First-principles data

Ba₂Ir₂BGe₂ (C2/m); r²SCAN-L; density of states within about 0.2 eV of the Fermi level 0.364 states/eV per atom
(101̄1)-oriented Mg₂In₇ surface (P3̄1m), 8.4 Å film; GGA-PBEsol (remark: doubtful); density of states within about 0.2 eV of the Fermi level 0.422 states/eV per atom
(110)-oriented IrRh₂Al₃ surface (P4/mmm), 8.4 Å film; GGA-PBEsol; density of states within about 0.2 eV of the Fermi level 0.419 states/eV per atom
ZrAgAl (I4mm); r²SCAN+SOC; density of states within about 0.2 eV of the Fermi level 0.433 states/eV per atom; mean Fermi velocity 4.887 10⁵ m/s
V4MoIr5 (P4/mmm), (101) surface, 8.1 Å film; r²SCAN; density of states within about 0.2 eV of the Fermi level 0.888 states/eV per atom
(110)-oriented Ir₂NiGe₄ surface (C2/m), 10.1 Å film; r²SCAN+rVV10; density of states within about 0.2 eV of the Fermi level 0.438 states/eV per atom
Ta₂NbW₂Mo₄ (C2/m); r²SCAN; density of states within about 0.2 eV of the Fermi level 0.412 states/eV per atom
InSnSb (P3m1); HSE; density of states within about 0.2 eV of the Fermi level 0.340 states/eV per atom; mean Fermi velocity 9.419 10⁵ m/s
Y₂HfGa₂ (P4/mbm); v2-sregTM (remark: doubtful); density of states within about 0.2 eV of the Fermi level 0.734 states/eV per atom
(001)-oriented CaLa₂Zn surface (Immm), 12.3 Å film; HSE; density of states within about 0.2 eV of the Fermi level 1.026 states/eV per atom
(010)-oriented La₂ZnSi surface (P2₁/m), 10.3 Å film; r²SCAN; density of states within about 0.2 eV of the Fermi level 0.889 states/eV per atom
(111)-oriented Ni₆In₂N surface (Fm3̄m), 17.3 Å film; r²SCAN; density of states within about 0.2 eV of the Fermi level 0.674 states/eV per atom
(100)-oriented Au₅Cu₄Ga₂ surface (C2/m), 12.8 Å film; r²SCAN; density of states within about 0.2 eV of the Fermi level 0.310 states/eV per atom
(112̄0)-oriented LaAu₄AgGa₂ surface (R3̄m), 8.9 Å film; HSEsol (remark: doubtful); density of states within about 0.2 eV of the Fermi level 0.338 states/eV per atom
(101̄0)-oriented Ni₆Zn₂Ge surface (P6̄2m), 17.6 Å film; vdW-DF2; density of states within about 0.2 eV of the Fermi level 0.772 states/eV per atom
HfTiMoCu (P4mm); GGA-PBEsol; density of states within about 0.2 eV of the Fermi level 0.891 states/eV per atom; mean Fermi velocity 3.541 10⁵ m/s; shear modulus (Hill average) 52.10 GPa; Young's modulus (Hill average) 140.3 GPa; elastic constant C11 237.6 GPa; elastic constant C12 131.7 GPa